Computed values

Formula  Space group  Case  Functional  Remark  Average DOS within approximately ±0.4 eV of the Fermi level [states/eV per atom]
corundum-type Ti2O3  R-3c  F substituting for O, 4.17% F  HISS  doubtful: the cell isn't fully relaxed  0.125